Computed values

We ran r2SCAN+rVV10 on the TiN(100)–monolayer WSSe (Se side down) interface and found that its unrelaxed work of separation is 0.554 J/m², its spacing is 3.14 Å, its work function of the contact is 2.86 eV and its change of vacuum level on adding the sheet is 1.44 eV.

When a MgSiN2(010)/Ca3BN3(110) junction is calculated with r2SCAN+rVV10, the work of separation is 1.55 J/m², the shortest distance across is 1.81 Å and the interface dipole is 2.16 eV.